DFT results

We ran r2SCAN on an O atom (bonded to 2 Ga and 1 Zn; to 1 In, 2 Ga and 1 Zn without the defect; 2.67 Å from the defect) at an O vacancy (charge +2; the missing O was bonded to 2 Ga and 1 Zn; nearest metals Ga at 2.3 Å, Zn at 2.6 Å, Ga at 3.0 Å, Ga at 3.4 Å and Zn at 3.4 Å) in amorphous InGaZnO₄ (remark: not checked against measurements; a learned potential made the glass; without the cell's charged background, about 0.2 eV higher per unit of positive charge; with the core hole its sign may differ) and found that its O 1s BE shift (initial state only) vs. mean O BE of the defect-free film is -0.10 eV and its initial-state O 1s core-level shift (CLS) from the same atom's binding energy in the pristine structure is -0.03 eV. We ran r2SCAN with semicore states on a Ga atom (bonded to 5 O at 1.84 to 2.24 Å) in amorphous In-Ga-Zn-O (In:Ga:Zn = 3:1:2) (no defects, quench #4) (remark: such values missed their lab check; a learned potential made the glass) and found that its quadrupole interaction constant C_Q of the ⁷¹Ga nucleus is 24.4 MHz. We ran rev-vdW-DF2 on C2 adsorbed on the Cu(111) surface (remark: this method missed its lab check) and found that its formation energy referenced to gas-phase CH₄ and H₂ is 4.64 eV. When the gas-phase dissociative electron attachment e⁻ + OSiMe3 → SiMe3 + O⁻ (parent molecule: trimethylsiloxyl radical) is calculated with B2GP-PLYP-D3(BJ)//ωB97X-D3(BJ) (remark: not checked against measurements), the thermochemical onset at 0 K is 3.48 eV. We ran RPBE//r2SCAN+rVV10 on the etch step (*O)2(*S)SiF + H2O(g) → (*O)(*S)SiF(OH) + *OH (H2O breaking the Si-O back bond; S in place of one of the site's O neighbours) on α-cristobalite SiO2(101) with 4.9 single silanols per nm² (1.63 nm² cell) (remark: r2SCAN+rVV10 missed its lab check on barriers) and found that its E(TS) − E(adsorbed state) is 1.95 eV, its E_TS relative to the separated reactants is 1.63 eV and its activation energy of the reverse reaction is 0.81 eV. When the reaction Cl* + H* → HCl(g) (recombinative desorption) at neighbouring atoms of two dimers in one row (Si-Cl and Si-H) on otherwise clean Si(001)-2×1, strained by +3.0% in its plane (2.51 nm² cell) is calculated with RPBE//r2SCAN+rVV10 (remark: r2SCAN+rVV10 missed its lab check on barriers; a bare dimer is flat rather than buckled in some state; a lower path may exist; on this stretched face a flat dimer may be lower; the saddle may be that of another motion), the E_act is 2.19 eV, the activation energy of the reverse reaction starting from the adsorbed products is 0.02 eV and the overall energy barrier including desorption (largest rise from any state to a later one) is 2.32 eV. When the Mo(110)/TaN/Mo(110) heterostructure with bcc Mo and a melt-and-quench TaN layer of about 5 Å (arithmetic mean of 3 small samples, bottom-up order, close-packed directions of the two crystals parallel) is calculated with r2SCAN (remark: this method missed its lab check; a learned potential made the glass; the film has reacted with the leads; it has moments that may be an artifact), the W_sep,rigid at the weakest cut is 5.50 J/m^2 and the relaxed work of separation at the weakest rigid cut is 3.86 J/m^2. We ran transition-state theory on ωB97M-V//r2SCAN+rVV10 on methoxytrimethylsilane adsorbed on amorphous HfO2 with 6.7 OH per nm² (1.19 nm² cell, gas at 10 Pa) (remark: not checked against measurements; one patch of a glass that a learned potential made) and found that its log10(equilibrium coverage) of the molecularly adsorbed species at 250 °C, as a fraction of sites and with reactions neglected is -2.0. When an O atom (bonded to 4 In and 1 Zn; 2.93 Å from the defect) at an O vacancy holding one H (charge +1; as H on metal; the missing O was bonded to 2 In and 2 Zn; nearest metals Zn at 1.8 Å, In at 2.2 Å, Zn at 2.6 Å, In at 3.1 Å and Ga at 3.1 Å) in amorphous In-Ga-Zn-O (In:Ga:Zn = 3:1:1) is calculated with HSE06 on r2SCAN geometries (remark: such values missed their lab check; a learned potential made the glass), the C_Q(¹⁷O) is 2.55 MHz. We ran B2GP-PLYP-D3(BJ)//ωB97X-D3(BJ) on gas-phase dissociative attachment (e + CH₂SiH₃ → CH₂ + SiH₃⁻) (parent molecule: silylmethyl radical) (remark: not checked against measurements) and found that its thermochemical onset at 0 K is 2.88 eV. We ran r2SCAN on Ta-site Rh in amorphous Ru₃₇Ta₃₇N₂₆ (mean across local environments, one per site) (remark: not checked against measurements; a learned potential made the glass; only 2 sites gave a value; sites were chosen for an easy hop of the host's atom) and found that its attractive interaction energy with a neighbouring Ta vacancy (negative if repulsive) is -0.52 eV, its vacancy-mediated migration barrier into an adjacent Ta vacancy is 0.83 eV and its difference in vacancy-mediated diffusion activation energy from Ta self-diffusion, taken as barrier difference less vacancy binding energy is -0.16 eV. When BCl* + * → B* + Cl* on Ru(0001), with * a surface site is calculated with harmonic transition-state theory on r2SCAN+rVV10//rev-vdW-DF2 (remark: the same calculation in rev-vdW-DF2 missed its lab check on barriers), the lg(k_fwd/s⁻¹) at 200 °C is 6.6, the lg(k_fwd/s⁻¹) at 300 °C is 7.6, the lg(k_fwd/s⁻¹) at 400 °C is 8.3 and the log10 of the reverse reaction rate per site in s⁻¹ at unit coverages and 300 °C is 3.6. When gaseous Bi(SiH3)2 (name: bis(silyl)bismuth) is calculated with binary-encounter-Bethe (BEB) theory on Hartree-Fock orbitals with an ωB97M-V threshold (remark: not checked against measurements), the ionization rate constant K_iz for Maxwellian electrons at T_e = 2 eV is 1.1e-15 m³/s, the ionization rate constant K_iz for Maxwellian electrons at T_e = 3 eV is 6.4e-15 m³/s, the ionization rate constant K_iz for Maxwellian electrons at T_e = 5 eV is 3.2e-14 m³/s and the ionization rate constant K_iz for Maxwellian electrons at T_e = 10 eV is 1.3e-13 m³/s. We ran LAK on r2SCAN geometries on a Ga atom (bonded to 4 O; to 5 O without the defect; 2.34 Å from the defect) at an O vacancy holding two H (charge +2; as one H on metal and a hydroxyl; the missing O was bonded to 1 In and 3 Ga; nearest metals Ga at 1.9 Å, Ga at 2.2 Å, Ga at 2.3 Å, In at 2.5 Å and Ga at 3.6 Å) in a-InGaO (In:Ga = 1:5) (remark: such values missed their lab check; a learned potential made the glass; the sign means little, as η is near 1) and found that its quadrupole interaction constant C_Q of the ⁷¹Ga nucleus is 20.3 MHz. When the gas-phase dissociative electron attachment e⁻ + CuH → Cu⁻ + H is calculated with CCSD(T)//ωB97X-D3(BJ) (remark: not checked against measurements), the thermochemical onset at 0 K is 1.51 eV. We ran r2SCAN on a free-standing (111) nanofilm (thickness 1.89 nm) of Al₃Sc (Pm3̄m, cubic) (slab of 8 atomic layers, ordered O adlayer (3.5 atoms/nm²) on the top surface) and found that its relaxed interlayer spacing d_1,2 (layers numbered from the top) is 2.453 Å, its relaxed interlayer spacing d_2,3 (layers numbered from the top) is 2.379 Å and its relaxed interlayer spacing d_3,4 (layers numbered from the top) is 2.366 Å. When the reaction Ni(CH3CH(CH3)NCHCHNC(CH3)CH3)(iPr-dad)* → Ni(iPr-dad)* + CH3CH(CH3)NCHCHNC(CH3)CH3* on Al/Ni-terminated NiAl(110) (iPr-dad: 1,4-diisopropyl-1,4-diazabutadiene) is calculated with r2SCAN+rVV10//rev-vdW-DF2 (remark: this method puts whole depositions too far uphill), the reaction energy for separately adsorbed reactants and products is -0.33 eV. We ran ωB97M-V//ωB97X-D3(BJ) on the gas-phase dissociative ionization e⁻ + MoCp2Cl → MoCp2⁺ + Cl + 2 e⁻ (remark: not checked against measurements) and found that its thermochemical onset at 0 K is 9.35 eV. We ran r2SCAN on a single interstitial Sr atom in a-SiO₂ (+2 charge state, average over supercells) (remark: a learned potential made the glass) and found that its Q_Bader(Sr) at the saddle point of the migration path is 1.76 e, its saddle-point net spin moment for migration is 0 μB, its nearest-neighbour distance of Sr at the migration saddle point is 2.48 Å and its deformation energy of the glass at the diffusion transition state is 1.48 eV. We ran PBEsol (partly with r2SCAN force constants) + T-matrix and Boltzmann transport on Mgᵢ in Ge-I (q = +2, no scattering by free electrons or holes) (remark: the same calculation in r2SCAN missed its lab check on dopants that give free carriers; the host's gap nearly or wholly closes in this functional) and found that its defect concentration for a 10% reduction in lattice thermal conductivity at 300 K is 4.5e+19 per cm³. We ran r2SCAN+rVV10 on the reaction HF(g) → HF(surface, split or whole) on initially bare Si0.5Ge0.5(100), with buckled dimers (p(2×2)), after adsorbing 0.8 HF per nm² (A = 1.23 nm² per surface cell) (remark: this method missed its lab check on metals; one random arrangement of the alloy) and found that its cumulative average reaction energy up to this coverage, starting from zero is -2.62 eV. We ran r2SCAN+rVV10 on polar orthorhombic (space group No. 29) HfO₂ co-substituted with Al (6.25% of cation sites) and Si (3.12% of cation sites) plus compensating O-site vacancies (1.56% of O sites) (σ = 0, Hf₂₉Al₂SiO₆₃ SQS (one configuration), homogeneous P reversal through Pbcm, O anions traversing the metal planes) (remark: not checked against measurements) and found that its activation barrier for ferroelectric switching is 192.1 meV per formula unit, its energy difference between the reversed and initial states at fixed dopant positions is 21.0 meV per formula unit and its spontaneous polarization P_s (half the switched charge along c) is 80.9 μC cm⁻². When a free-standing (111) nanofilm (thickness 0.71 nm) of Ag (Fm3̄m, cubic) (3 monolayers, 300 K, transport along [101̄]) is calculated with r2SCAN (remark: not checked against measurements), the ballistic conductance normalised to width is 8.76 G₀/nm, the Sharvin conductance per unit area is 0.955 ×10¹⁵ S/m², the ballistic conductance per area normalized to the bulk value is 1.05 and the ratio of electrical conductivity to that of the bulk for a common constant relaxation time is 1.03. We ran RPBE//rev-vdW-DF2 on the reaction Al(N(CH3)2)3* → Al(N(CH3)2)2* + N(CH3)2* on Al/Rh-terminated RhAl(110) precovered with 12.4 F per nm² (lateral cell area: 1.77 nm²) (remark: the layer has a lower arrangement that the search missed; the surface itself rearranges; the layer rearranges into a lower form than its reference; may include a further rebuilding of the surface) and found that its transition-state energy referenced to the vapor-phase reactant is -0.16 eV. When V_{B} in h-BN (P6₃/mmc, hexagonal) (at the measured lattice, charge -2, spin 1/2, about Cs symmetry, nucleus: N with 3 B at 1.43 to 1.47 Å, 2.47 Å from the atom with the most spin, mean of 2 alike) is calculated with r2SCAN on HSE06 geometries (remark: in a test radical the isotropic part was over 25% off the all-electron value), the isotropic hyperfine parameter A_iso of ¹⁴N is 8.23 MHz and the dipolar hyperfine coupling T of ¹⁴N (A∥ = A_iso + 2T) is 1.31 MHz. When the gas-phase reaction PH2(NEt2) → PH2 + NEt2 is calculated with a collision-limit estimate on PBE0-D3(BJ) (remark: not checked against measurements), the log10 of an upper bound on the high-pressure rate constant in s⁻¹ at 200 °C is -9.7, the log10 of an upper bound on the high-pressure rate constant in s⁻¹ at 300 °C is -4.7 and the log10 of an upper bound on the high-pressure rate constant in s⁻¹ at 400 °C is -1.2. We ran r2SCAN-D4//ωB97X-D3(BJ) on the gas-phase ion-pair formation e⁻ + Ru(chd)(CO)2 → Ru(CO)2⁻ + chd⁺ + e⁻ (chd: 1,3-cyclohexadiene) (remark: not checked against measurements) and found that its thermochemical onset at 0 K is 9.04 eV. When Se_{N} in β-Si₃N₄ (on N bonded to 3 Si at 1.74 Å on average, magnetization 1 μB per cell at charge -2 and 0 μB per cell at charge -3) is calculated with r2SCAN (remark: it has rearranged away from the named sites; one charge is never the lowest (negative U); this method missed its lab check), the E(2-/3-) - E_VBM is 3.87 eV and the E_CBM - E(2-/3-) is 1.12 eV. When the reaction TiCpCl3* + AlI2* → TiCpCl2* + AlClI2* on Al-terminated Al3Ti(110) is calculated with RPBE//rev-vdW-DF2 (remark: the program warned about an electronic state; the path may rise further; only an estimate, as no saddle converged), the transition-state energy relative to the separately adsorbed reactants is 0.41 eV. We ran HSE06 on O vacancy with 2 added F atoms near the amorphous Al₂O₃/amorphous In₃GaZn₂O₈ interface (0.4 Å from interface 1 on the amorphous Al₂O₃ side) (remark: one site in one model; shallow levels aren't counted) and found that its thermodynamically stable charge state for all Fermi levels in the gap of amorphous In₃GaZn₂O₈ is 0.00 e. We ran ωB97M-V/C-PCM//B3LYP-D4 with no outer waters on the aqueous equilibrium [WOF5]⁻ + HF ⇌ [WF6(OH)]⁻ (remark: not checked against measurements, and ωB97M-V/SMD's mean absolute error on binding constants is 8.1 log units) and found that its log K at 25 °C is -12.8. We ran PBEsol on Al self-diffusion along the Σ5 (310)[001] symmetric tilt grain boundary in fcc Al (remark: the same calculation in r2SCAN missed its lab check) and found that its [001] diffusion activation energy, migration plus any defect formation is 0.55 eV, its [13̄0] diffusion activation energy, migration plus any defect formation is 0.89 eV and its activation energy in the easiest direction minus the bulk value is -0.84 eV.